DFT results

crystal & symmetry & functional & mean distance from Sr to its 17 nearest neighbours [Å] \\
\hline
ordered Ba$_{0.5}$Sr$_{0.5}$MnSnSb & #38 & r²SCAN & 3.850 \\
SrCaPt2Ge2Si4 & Amm2 & r²SCAN & 3.329 \\